| compound | symmetry | case | method | remark | surface energy γ [J/m2] | lab value |
|---|---|---|---|---|---|---|
| fluorite CdF2 | Fm-3m | (110) surface, 7.7 Å film | PBEsol | doubtful: it includes the strain energy of another functional's geometry | 0.58 | - |
| antifluorite Li2Se | - | (111)-oriented surface, film 10.3 angstroms in thickness | PET-MAD-S 1.6 (machine-learned potential) | - | 0.35 | - |
| zincblende InP | F-43m, cubic | (110)-oriented surface, film 6.3 angstroms in thickness | PBE | - | 0.62 | surface energy = 0.86 J/m² (single crystal, (110) face, indentation bend fracture) |
| orthorhombic CoFe | Imma, orthorhombic | (001)-oriented surface, film 11.9 angstroms in thickness | r2SCAN | doubtful: it includes the strain energy of another functional's geometry | 2.54 | - |